DFT results

Li2Sr6SbAsO12 in R-3 by PBEsol → hole effective mass (harmonic mean over directions) 2.066 m₀